Computed values

* a-InGaZnO4 (low density, 5.24 g/cc), O atom (bonded to 1 In and 2 Zn; 3.07 Å from the defect) at an O vacancy holding one H (charge +1; as H on metal; the missing O was bonded to 2 Ga and 1 Zn; nearest metals Ga at 1.8 Å, Zn at 2.0 Å, Ga at 2.7 Å, Zn at 3.1 Å and Zn at 3.6 Å): LAK on r2SCAN geometries (remark: such values missed their lab check; a learned potential made the glass) ¹⁷O C_Q 3.44 MHz